First-principles data

crystal, system, functional, remark, result
α-cristobalite SiO2(101) with 4.9 single silanols per nm², "C atom (bonded to 3 H and C; 2.3 Å above the adsorbate-free surface's top heavy atom) of intact adsorbed GaEt3, coverage 0.61 per nm²", r2SCAN ΔSCF on r2SCAN+rVV10 geometries, not checked against measurements, core-level C 1s binding-energy shift (relative to C bonded to 3 H and C in gaseous GaEt3) -0.32 eV; initial-state part of the C 1s shift (relative to C bonded to 3 H and C in gaseous GaEt3) 0.36 eV; final-state (screening) part of the C 1s shift (relative to C bonded to 3 H and C in gaseous GaEt3) -0.68 eV
Ru(0001)-(2×2) with 0.25 ML of O in hcp sites, "C atom (bonded to 2 H and 2 C) of intact adsorbed Si(nPr)Cl3, adsorbate coverage of 0.99 per nm²", RPBE ΔSCF on r2SCAN+rVV10 geometries, "not checked against measurements; at best metastable, as a reacted form is lower", "core-level C 1s binding-energy shift (relative to C bonded to 2 H and 2 C in gaseous Si(nPr)Cl3, after adding the adsorbate-free surface's work function) -0.96 eV"
β-Si3N4(0001) with 6.0 NH2 and 6.0 NH per nm², "C atom (in C2H5Zn; bonded to 3 H and C) of the adsorbed product of the step N-H* + ZnEt2 → N-ZnEt* + C2H6, coverage 0.67 per nm²", PBEsol ΔSCF on r2SCAN+rVV10 geometries, not checked against measurements; the product may have lower forms, core-level C 1s binding-energy shift (relative to C bonded to 3 H and C in gaseous ZnEt2) -1.64 eV
SiO₂/4H-SiC(112̄0) structure after nitridation, C atom (bonded to 1 H at 1.10 Å and 3 Si at 1.87 Å; 0.7 Å into the 4H-SiC from the interface) in a stack, HSE06 ΔSCF, atoms' shifts narrowly missed their lab check; one small model of the interface, core-level C 1s binding-energy shift (relative to the mean line inside the 4H-SiC) 0.44 eV
clean (110) surface of molybdenum, "C atom (bonded to H, 2 C and Ru; one of 4 alike) of intact adsorbed (benzene)(1,3-cyclohexadiene)ruthenium, adsorbate coverage of 0.89 per nm²", PBEsol ΔSCF on r2SCAN+rVV10 geometries, "not checked against measurements; partly dissociated, with a bond stretched by over 18%", "core-level C 1s binding-energy shift (relative to C bonded to H, 2 C and Ru in gaseous Ru(C6H6)(chd), 1.43, 1.52 and 2.16 Å from its heavy neighbours, after adding the adsorbate-free surface's work function) 0.00 eV"
hydroxylated α-Al₂O₃(0001) (15.3 bridging OH/nm²), "C atom (in C8H10O2Ru; bonded to 3 C and Ru; one of 2 alike) of the adsorbed product of the step Ru(dmbd)(CO)3 → Ru(dmbd)(CO)2* + CO (dmbd = 2,3-dimethylbutadiene), adsorbate coverage of 0.73 per nm²", PBEsol ΔSCF on r2SCAN+rVV10 geometries, not checked against measurements; the product may have lower forms, core-level C 1s binding-energy shift (relative to C bonded to 3 C and Ru in gaseous Ru(dmbd)(CO)3) -1.21 eV
clean RuAl(110) surface, "C atom (in C4H11NSi; bonded to 2 H, N and C; one of 2 alike) of reacted SiH3(NEt2) (split into C4H11NSi (on Al and Ru) and 2 × H (on Ru)), adsorbate coverage of 1.00 per nm²", r2SCAN ΔSCF on r2SCAN+rVV10 geometries, not checked against measurements; other products may be lower, "core-level C 1s binding-energy shift (relative to C bonded to 2 H, N and C in gaseous SiH3(NEt2), after adding the adsorbate-free surface's work function) -1.23 eV; initial-state part of the C 1s shift (relative to C bonded to 2 H, N and C in gaseous SiH3(NEt2), after adding the adsorbate-free surface's work function) 1.04 eV; final-state (screening) part of the C 1s shift (relative to C bonded to 2 H, N and C in gaseous SiH3(NEt2), after adding the adsorbate-free surface's work function) -2.27 eV"
clean a-InGaZnO₄ slab, "C atom (in C2H6N; bonded to 3 H and N; one of 2 alike) of the adsorbed product of the step Ta(NMe2)5 → Ta(NMe2)4* + NMe2*, adsorbate coverage of 0.86 per nm²", HSE06 ΔSCF on r2SCAN+rVV10 geometries, "not checked against measurements; one small patch, and a learned potential made the glass; the product may have lower forms", core-level C 1s binding-energy shift (relative to C bonded to 3 H and N in gaseous Ta(NMe2)5) 0.46 eV
bare monoclinic HfO2(-111), "C atom (in C2H6N; bonded to 3 H and N; C-N 1.46 Å) of reacted SiMe2(NMe2)2 (split into C4H12NSi (on Hf and O) and C2H6N (on Hf)), coverage 0.76 per nm²", HSE06 ΔSCF on r2SCAN+rVV10 geometries, not checked against measurements; other products may be lower, core-level C 1s binding-energy shift (relative to C bonded to 3 H and N in gaseous SiMe2(NMe2)2) -0.86 eV
clean AlN(101̄0) surface, "C atom (in C3H7O; bonded to H, O and 2 C) of reacted iPrOH (split into C3H7O (on Al) and H (on N)), adsorbate coverage of 1.08 per nm²", HSE06 ΔSCF on r2SCAN+rVV10 geometries, not checked against measurements; other products may be lower, "core-level C 1s binding-energy shift (relative to C bonded to H, O and 2 C in gaseous iPrOH) -1.39 eV"
H-terminated Si(100)-(2×1) (one H per dimer atom), "C atom (in C2H6Al; bonded to 3 H and Al; one of 2 alike) of reacted AlHMe2 (inserted into a surface Si-Si bond), adsorbate coverage of 0.85 per nm²", PBEsol ΔSCF on r2SCAN+rVV10 geometries, not checked against measurements; other products may be lower, core-level C 1s binding-energy shift (relative to C bonded to 3 H and Al in gaseous AlHMe2) -1.67 eV
clean TiN(100) surface, "C atom (bonded to H and 2 N; C-N 1.32 to 1.34 Å) of intact adsorbed 1,2,4-triazole, adsorbate coverage of 0.86 per nm²", RPBE ΔSCF on r2SCAN+rVV10 geometries, "not checked against measurements; a charge-transfer final state, so the main line may lie higher", "core-level C 1s binding-energy shift (relative to C bonded to H and 2 N in gaseous triazole, 1.32 and 1.34 Å from its heavy neighbours, after adding the adsorbate-free surface's work function) -3.36 eV"